Relaxed structures from a DFT study of the etch step (*Si)(*SiH)SiI2 + I(g) → (*Si)SiI3 + *SiH• (I• breaking the Si-Si chain bond; once the site has reacted with 1 HI) on Si(110), with one H on each top Si atom

They can include metastable forms and reference structures, such as a clean host or a free molecule. Learned potentials proposed many of the starting structures, and made any amorphous part.

A slab (H24I2Si60), relaxed in r2SCAN+rVV10 with the first 24 atoms held:
86
Lattice="11.531 0 0 0 10.8715 0 0 0 25" pbc="T T F"
H 0 0.874 6
H 3.844 0.874 6
H 7.687 0.874 6
H 1.922 3.203 6
H 5.766 3.203 6
H 9.609 3.203 6
H 0 6.309 6
H 3.844 6.309 6
H 7.687 6.309 6
H 1.922 8.639 6
H 5.766 8.639 6
H 9.609 8.639 6
Si 0 0 7.214
Si 3.844 0 7.214
Si 7.687 0 7.214
Si 1.922 4.077 7.214
Si 5.766 4.077 7.214
Si 9.609 4.077 7.214
Si 0 5.436 7.214
Si 3.844 5.436 7.214
Si 7.687 5.436 7.214
Si 1.922 9.513 7.214
Si 5.766 9.513 7.214
Si 9.609 9.513 7.214
Si 0.017 1.369 9.112
Si 3.858 1.368 9.127
Si 7.668 1.369 9.131
Si 1.935 2.718 9.113
Si 9.609 2.698 9.109
Si 3.852 6.777 9.149
Si 7.671 6.783 9.12
Si 11.526 6.801 9.113
Si 1.931 8.146 9.125
Si 5.761 8.154 9.126
Si 9.593 8.157 9.128
Si 5.765 2.744 9.195
Si 0.023 0.017 11.024
Si 3.849 0.02 11.045
Si 9.605 4.049 11.016
Si 1.926 4.057 11.034
Si 7.689 5.4 11.021
Si 11.525 5.407 10.997
Si 1.945 9.518 11.031
Si 5.754 9.516 11.042
Si 9.602 9.603 10.987
Si 7.649 0.046 11.07
Si 3.849 5.408 11.082
Si 5.756 4.044 11.225
Si 7.79 6.879 12.809
Si 11.526 6.863 12.817
Si 9.592 2.709 12.946
Si 1.954 8.116 12.914
Si 5.801 8.101 12.916
Si 9.659 8.26 12.867
Si 3.804 1.298 13.028
Si 11.515 1.348 12.959
Si 1.9 2.704 12.954
Si 3.878 6.733 13.016
Si 7.658 1.357 13.055
Si 5.698 2.672 13.267
H 6.523 4.998 14.639
Si 11.492 5.575 14.718
Si 1.769 4.14 14.795
Si 9.666 4.145 14.787
Si 7.886 5.648 14.756
Si 1.876 9.414 14.843
Si 5.803 9.405 14.837
Si 3.836 10.655 14.831
Si 9.643 9.499 14.859
Si 0.022 10.847 14.865
Si 7.695 10.788 14.911
Si 3.721 5.439 15.021
Si 5.272 3.729 15.544
H 7.85 6.573 15.916
H 1.4 3.303 15.959
H 9.809 3.325 16.018
H 11.501 6.407 15.959
H 1.827 8.53 16.046
H 5.791 8.517 16.04
H 9.681 8.561 16.02
H 3.868 0.518 16.111
H 0.059 0.834 16.087
H 7.663 0.753 16.147
H 3.578 6.367 16.18
I 7.084 3.796 17.308
I 3.749 2.733 17.401

A slab (H24I3Si60, net moment 1 μB), relaxed in r2SCAN+rVV10 with the first 24 atoms held:
87
Lattice="11.531 0 0 0 10.8715 0 0 0 25" pbc="T T F"
H 0 0.874 6
H 3.844 0.874 6
H 7.687 0.874 6
H 1.922 3.203 6
H 5.766 3.203 6
H 9.609 3.203 6
H 0 6.309 6
H 3.844 6.309 6
H 7.687 6.309 6
H 1.922 8.639 6
H 5.766 8.639 6
H 9.609 8.639 6
Si 0 0 7.214
Si 3.844 0 7.214
Si 7.687 0 7.214
Si 1.922 4.077 7.214
Si 5.766 4.077 7.214
Si 9.609 4.077 7.214
Si 0 5.436 7.214
Si 3.844 5.436 7.214
Si 7.687 5.436 7.214
Si 1.922 9.513 7.214
Si 5.766 9.513 7.214
Si 9.609 9.513 7.214
Si 0.009 1.339 9.137
Si 3.853 1.351 9.123
Si 7.693 1.352 9.147
Si 1.925 2.704 9.112
Si 5.777 2.706 9.118
Si 9.618 2.711 9.138
Si 3.839 6.826 9.091
Si 7.686 6.786 9.137
Si 11.512 6.809 9.131
Si 1.911 8.156 9.125
Si 5.781 8.162 9.134
Si 9.581 8.177 9.148
Si 1.923 4.074 11.01
Si 5.746 4.086 11.011
Si 0.006 5.437 11.039
Si 3.845 5.448 10.964
Si 0.009 10.822 11.046
Si 3.864 10.838 11.023
Si 7.646 0.098 11.15
Si 9.616 4.074 11.057
Si 7.691 5.425 11.062
Si 1.958 9.465 11.076
Si 5.794 9.501 11.074
Si 9.576 9.546 11.082
Si 3.8 1.34 12.908
Si 11.463 1.312 12.943
Si 1.851 2.635 12.869
Si 9.593 2.746 13.002
Si 3.967 6.657 12.965
Si 0.07 6.791 12.962
Si 7.76 6.773 12.997
Si 2.029 8.073 13.003
Si 5.82 8.112 12.99
Si 9.66 8.156 12.981
Si 7.547 1.554 13.1
Si 5.514 2.946 13.051
Si 4.307 4.73 14.366
Si 3.85 -0.001 14.837
Si 2.11 3.963 14.757
Si 7.663 0.034 14.901
Si 9.869 4.101 14.906
Si 0.267 5.418 14.855
Si 1.951 9.498 14.879
Si 5.767 9.519 14.875
Si 9.598 9.555 14.872
Si 0.021 10.844 14.869
Si 8.022 5.526 14.978
H 6.893 4.601 15.214
H 4.932 5.123 15.657
H 3.876 0.904 16.031
H 2.026 3.07 15.96
H 0.059 0.859 16.073
H 9.826 3.224 16.117
H 0.291 6.278 16.077
H 8.091 6.469 16.13
H 1.963 8.665 16.121
H 5.745 8.671 16.107
H 9.558 8.707 16.103
H 7.668 0.802 16.184
Si 3.952 3.413 17.827
I 6.361 3.233 18.297
I 3.103 5.658 18.378
I 2.69 1.717 19.083

A slab (H24I3Si60, net moment 1 μB), relaxed in r2SCAN+rVV10 with the first 24 atoms held:
87
Lattice="11.531 0 0 0 10.8715 0 0 0 25" pbc="T T F"
H 0 0.874 6
H 3.844 0.874 6
H 7.687 0.874 6
H 1.922 3.203 6
H 5.766 3.203 6
H 9.609 3.203 6
H 0 6.309 6
H 3.844 6.309 6
H 7.687 6.309 6
H 1.922 8.639 6
H 5.766 8.639 6
H 9.609 8.639 6
Si 0 0 7.214
Si 3.844 0 7.214
Si 7.687 0 7.214
Si 1.922 4.077 7.214
Si 5.766 4.077 7.214
Si 9.609 4.077 7.214
Si 0 5.436 7.214
Si 3.844 5.436 7.214
Si 7.687 5.436 7.214
Si 1.922 9.513 7.214
Si 5.766 9.513 7.214
Si 9.609 9.513 7.214
Si 0.019 1.37 9.113
Si 3.859 1.369 9.127
Si 7.666 1.37 9.13
Si 1.936 2.719 9.114
Si 9.609 2.697 9.108
Si 3.852 6.775 9.15
Si 7.671 6.781 9.121
Si 11.527 6.803 9.112
Si 1.932 8.146 9.126
Si 5.76 8.153 9.126
Si 9.593 8.157 9.127
Si 5.765 2.746 9.195
Si 0.024 0.02 11.025
Si 3.852 0.02 11.046
Si 9.602 4.045 11.018
Si 1.93 4.053 11.042
Si 7.688 5.398 11.022
Si 11.525 5.399 10.991
Si 1.947 9.522 11.03
Si 5.754 9.511 11.042
Si 9.601 9.608 10.982
Si 7.646 0.045 11.067
Si 3.85 5.407 11.084
Si 5.756 4.041 11.228
Si 7.795 6.878 12.808
Si 11.527 6.894 12.79
Si 9.584 2.697 12.942
Si 1.965 8.124 12.913
Si 5.804 8.097 12.917
Si 9.65 8.273 12.864
Si 3.81 1.29 13.034
Si 11.514 1.343 12.968
Si 1.904 2.692 12.958
Si 3.88 6.73 13.019
Si 7.65 1.348 13.055
Si 5.699 2.674 13.273
H 6.522 5.022 14.635
Si 11.49 5.52 14.62
Si 1.782 4.13 14.804
Si 9.648 4.134 14.785
Si 7.887 5.659 14.763
Si 5.804 9.397 14.841
Si 3.837 10.645 14.837
Si 1.875 9.406 14.851
Si 9.64 9.495 14.866
Si 0.021 10.84 14.875
Si 7.693 10.785 14.915
Si 3.726 5.441 15.03
Si 5.274 3.728 15.552
H 7.87 6.589 15.918
H 1.365 3.323 15.972
H 9.834 3.331 16.02
H 11.488 6.353 15.978
H 1.824 8.506 16.042
H 5.793 8.506 16.041
H 9.677 8.542 16.013
H 3.876 0.509 16.115
H 0.059 0.832 16.093
H 7.657 0.757 16.146
H 3.574 6.368 16.189
I 7.093 3.816 17.299
I 3.748 2.737 17.386
I 11.249 6.42 18.026

A slab (H24I3Si60, net moment 1 μB), relaxed in r2SCAN+rVV10 with the first 24 atoms held:
87
Lattice="11.531 0 0 0 10.8715 0 0 0 25" pbc="T T F"
H 0 0.874 6
H 3.844 0.874 6
H 7.687 0.874 6
H 1.922 3.203 6
H 5.766 3.203 6
H 9.609 3.203 6
H 0 6.309 6
H 3.844 6.309 6
H 7.687 6.309 6
H 1.922 8.639 6
H 5.766 8.639 6
H 9.609 8.639 6
Si 0 0 7.214
Si 3.844 0 7.214
Si 7.687 0 7.214
Si 1.922 4.077 7.214
Si 5.766 4.077 7.214
Si 9.609 4.077 7.214
Si 0 5.436 7.214
Si 3.844 5.436 7.214
Si 7.687 5.436 7.214
Si 1.922 9.513 7.214
Si 5.766 9.513 7.214
Si 9.609 9.513 7.214
Si 0.017 1.369 9.112
Si 3.857 1.368 9.127
Si 7.668 1.369 9.131
Si 1.935 2.719 9.113
Si 9.608 2.698 9.108
Si 3.853 6.777 9.148
Si 7.671 6.783 9.121
Si 11.527 6.801 9.114
Si 1.931 8.145 9.125
Si 5.76 8.154 9.126
Si 9.594 8.156 9.128
Si 5.765 2.744 9.195
Si 0.022 0.014 11.022
Si 3.849 0.019 11.046
Si 1.926 4.058 11.034
Si 9.605 4.05 11.013
Si 7.689 5.403 11.023
Si 11.525 5.409 10.999
Si 1.944 9.517 11.032
Si 5.753 9.514 11.042
Si 9.602 9.599 10.99
Si 7.649 0.043 11.069
Si 3.848 5.41 11.082
Si 5.756 4.048 11.223
Si 7.786 6.883 12.813
Si 11.525 6.86 12.825
Si 9.594 2.704 12.936
Si 1.951 8.117 12.917
Si 5.798 8.108 12.922
Si 9.657 8.26 12.875
Si 3.802 1.298 13.029
Si 11.517 1.344 12.956
Si 1.9 2.702 12.951
Si 3.877 6.738 13.014
Si 7.66 1.353 13.053
Si 5.701 2.67 13.259
H 6.538 4.994 14.677
Si 11.497 5.566 14.725
Si 1.776 4.13 14.797
Si 9.668 4.137 14.775
Si 7.9 5.655 14.758
Si 1.875 9.415 14.847
Si 5.799 9.407 14.849
Si 3.833 10.658 14.834
Si 9.64 9.501 14.869
Si 0.02 10.848 14.867
Si 7.691 10.791 14.913
Si 3.713 5.456 15.025
Si 5.26 3.738 15.531
H 7.879 6.56 15.937
H 1.418 3.29 15.962
H 9.795 3.31 16.005
H 11.497 6.395 15.967
H 1.825 8.531 16.048
H 5.788 8.513 16.046
H 9.676 8.563 16.029
H 3.855 0.53 16.109
H 0.059 0.842 16.084
H 7.661 0.77 16.142
H 3.551 6.378 16.182
I 7.124 3.785 17.331
I 3.784 2.752 17.406
I 5.972 6.505 18.615
